Simulation summary

[DFT (r2SCAN)] BaSr2In (space group Immm): Ba-site Vzz = -7.76 ×10²¹ V/m², EFG asymmetry parameter η at the Ba site = 0.51, magnitude of the Ba quadrupole coupling constant = 44.3 MHz, Ba NQR frequency ν_NQR (highest line) = 23.1 MHz, EFG asymmetry parameter η at the Sr site = 0.03
[DFT (r2SCAN)] Sr2PdAuAl4 (space group Amm2): Au-site Vzz = 16.4 ×10²¹ V/m², EFG asymmetry parameter η at the Au site = 0.78